{"formula": "Heusler Co2MnGa", "sg": "Fm-3m", "experiment": "ordered moment = 3 μB (L21, for Mn)", "xc": "TM", "density of electronic states g(E) within roughly 0.4 eV on either side of the Fermi level [states/eV per atom]": 0.643, "spin polarization near the Fermi level [%]": 56.06, "maximum site-projected spin moment [Bohr magnetons]": 2.644}
{"formula": "NbVSb4", "sg": "Cm", "case": "Ta substituting for Nb, 1 in 6", "xc": "DFT-HSE06", "density of electronic states g(E) within roughly 0.4 eV on either side of the Fermi level [states/eV per atom]": 0.174}